DFT results

formula, symmetry, case, theory, remark, result
alpha-quartz SiO2, P3221, "C on O's site, charge -1, spin 1/2, about C1 symmetry", PBEsol on HSE06 geometries, -, net spin on all the C atoms 0.77 electrons; net spin on all the O atoms 0.14 electrons; net spin on all the Si atoms 0.09 electrons
4H-SiC, -, "V_C-V_Si complex, 4H polytype, charge +1, spin 3/2, on the hexagonal site of C and the hexagonal site of Si, about C3v symmetry", r2SCAN on HSE06 geometries, a state with opposed spins is lower; not HSE06's ground state, net spin on all the C atoms 2.83 electrons; net spin on all the Si atoms 0.17 electrons
β-Si3N4, "P63/m, No. 176", "C_N center, charge 0, spin 1/2, on the N site with 3 Si at a mean 1.73 Å, about C3h symmetry", hybrid DFT (HSE06), -, net spin on all the C atoms 0.73 electrons; net spin on all the N atoms 0.21 electrons; net spin on all the Si atoms 0.06 electrons
C, "Fd-3m, No. 227", "Mg_C center, charge +1, spin 3/2, about Td symmetry", hybrid DFT (HSE06), -, net spin on all the C atoms 2.81 electrons; net spin on all the Mg atoms 0.19 electrons
HfO2, "Pca21, No. 29", "C_O center, charge -1, spin 1/2, on the O site with 4 Hf at a mean 2.18 Å, about C1 symmetry", r2SCAN on HSE06 geometries, the electron may be partly the host's own, net spin on all the C atoms 0.66 electrons; net spin on all the Hf atoms 0.13 electrons; net spin on all the O atoms 0.21 electrons
Si-I, -, "In_Si-C_i complex, charge 0, spin 1/2, about Cs symmetry", r2SCAN on HSE06 geometries, sensitive to the k-mesh, net spin on all the C atoms 0.53 electrons; net spin on all the In atoms 0.00 electrons; net spin on all the Si atoms 0.47 electrons
monoclinic ZrO2, P21/c, "interstitial C, charge +1, spin 1/2, about C1 symmetry", hybrid DFT (HSE06), this charge is never the stable one, net spin on all the C atoms 0.57 electrons; net spin on all the O atoms 0.29 electrons; net spin on all the Zr atoms 0.14 electrons